When the reaction of HBr with Al(OH)2(H2O)–SbH2 (model compound for AlSb) that cleaves the Al–Sb linkage in aqueous solution (1 M pre-complexed etchant, +3 explicit H2O, new metal-ligand bond forms first) is calculated with ωB97M-V/SMD//B3LYP-D4 (remark: this method missed its lab check; the metal has fewer neighbors than in many solids, so may react far more easily than its film; the metal may hold too few waters; ωB97M-V's barriers on metals are below measured ones), the gas-phase electronic part of the Gibbs energy barrier at 25 °C is 69.9 kJ/mol, the continuum solvation part of the Gibbs energy barrier at 25 °C is -28.1 kJ/mol, the zero-point part of the Gibbs energy barrier at 25 °C is -4.0 kJ/mol, the thermal enthalpy part of the Gibbs energy barrier at 25 °C is -0.9 kJ/mol and the entropic (-TΔS) part of the Gibbs energy barrier at 25 °C is 2.6 kJ/mol.
We ran r2SCAN+rVV10//rev-vdW-DF2 on the reaction CNH2* → NH2* + C* on Ir(111) (remark: the same calculation in rev-vdW-DF2 missed its lab check) and found that its activation barrier from the adsorbed reactant is 1.77 eV.
We ran r2SCAN+rVV10 on a free-standing (001) film of 4 cation layers cut from tetragonal (P42/nmc) Hf0.5Zr0.5O2 (indexed on a 3.6 × 3.6 × 5.2 Å cell, Hf and Zr in alternate planes, bare) (remark: this method missed its lab check; it may have no barrier to the lower form; only metastable) and found that its change from the bulk in the spacing between cation layers 1 and 2 (counted from the surface, mean of both faces) is 2.0 % and its change from the bulk in the spacing between cation layers 2 and 3 (counted from the surface, mean of both faces) is 1.6 %.
We ran G₀W₀@r2SCAN + r2SCAN relaxation energies on a B_{i} center in sinoite (Si2ON2) (remark: a lower state may be missing; the host's gap may be too narrow; not converged with the cell's size; not checked against measurements) and found that its transition level above valence band (+1/0) is 2.92 eV, its transition level above valence band (0/-1) is 3.89 eV and its transition level above valence band (-1/-2) is 6.20 eV.
We ran r2SCAN with HSE06 band edges on a Sn_{Sc} center in bixbyite Sc2O3 (substitutional site 8a, coordination number 6 with O ligands, mean bond length at the site 2.12 Å) (remark: this method missed its lab check on levels) and found that its zero phonon line (hole capture at charge -1) is 3.94 eV, its relaxation energy (hole capture at charge -1) is 1.30 eV, its mean phonon energy (hole capture at charge -1) is 54 meV, its lower bound on the Huang Rhys factor (hole capture at charge -1) is 24.1, its classical barrier to nonradiative capture (hole capture at charge -1) is 1.34 eV and its emission width at 300 K (hole capture at charge -1) is 0.71 eV.
When Cu migration by the interstitial mechanism in Ti3SiC2 (P63/mmc) is calculated with r²SCAN, the Bader charge of Cu (in the lowest state) is -1.08 e, the magnetic moment of Cu (in the lowest state) is 0.0 μB, the relaxation volume (in the lowest state) is 9.6 Å³, the shortest Cu-Si distance (in the lowest state) is 2.20 Å and the shortest Cu-Ti distance (in the lowest state) is 2.69 Å.
When the N_{Si}–Pt_{Si} center in diamond cubic Si (charge 0, spin 1/2, about C1 symmetry, nucleus: Si with 4 Si at 2.35 to 2.37 Å, 5.96 Å from the atom with the most spin) is calculated with PBEsol on HSE06 geometries (remark: this charge is never the stable one; the isotropic part lacks core polarization), the isotropic ²⁹Si hyperfine coupling a is -25.3 MHz and the axial ²⁹Si hyperfine coupling b (A∥ = a + 2b) is -3.17 MHz.
When a Ga atom (with a share of the trapped electrons; neighbours O at 1.90, 1.93, 2.05 and 2.19 Å; nearest metal Ga at 2.36 Å; 1.92 Å from the defect) at an O vacancy holding one H (charge -1; as H on metal; the missing O was bonded to 3 Ga; nearest metals Ga at 1.7 Å, Ga at 1.9 Å, Ga at 2.2 Å, Ga at 2.7 Å and Ga at 3.2 Å) in amorphous Ga2O3 is calculated with r2SCAN ΔSCF (remark: not checked against measurements; a learned potential made the glass; metals trap two of the electrons, and in HSE06 such forms are almost never as stable as charge +1; without the cell's charged background, about 0.2 eV higher per unit of positive charge), the core-level Ga 2p binding-energy shift (relative to its element's mean in the defect-free film) is -0.72 eV.
We ran ωB97X-D3(BJ) on gaseous Nb((CH3)3CN)(N(CH3)2)2(SiH3) and found that its dipole moment is 3.60 D.
When a bilayer heterostructure of H-MoSTe atop MoSe2 (stacking sequence AbA BaB, Te-Mo-S with Te at the interface) (anion positions in capital letters, lowest plane first, strained to remove the lattice mismatch) is calculated with r2SCAN+rVV10 (remark: not checked against measurements), the valence band maximum relative to the vacuum above (at Γ) is -6.123 eV, the share of the valence band maximum on layer 1 from the bottom is 2 %, the share of the valence band maximum on layer 2 from the bottom is 98 %, the conduction band minimum relative to the vacuum above (at K) is -5.507 eV, the share of the conduction band minimum on layer 1 from the bottom is 100 % and the share of the conduction band minimum on layer 2 from the bottom is 0.00 %.
We ran rev-vdW-DF2 on BN adsorbed on Si-terminated PtSi(011) (axes b < a < c) and found that its net Bader charge on the adsorbate is -0.80 e, its work function change on adsorption (one adsorbate per 1.58 nm²) is 0.14 eV and its highest harmonic wavenumber of the adsorbate is 1483 cm-1.
We ran ωB97X-D3(BJ) on an intermediate minimum on the potential energy surface for the gas-phase ligand exchange HfI4 + AlCl3 → HfClI3 + AlCl2I (spin singlet, original and newly formed bonds coexisting) and found that its Al-I distance (bond that the reaction forms) is 2.51 Å and its Al-I Mayer bond order (bond that the reaction forms) is 0.87.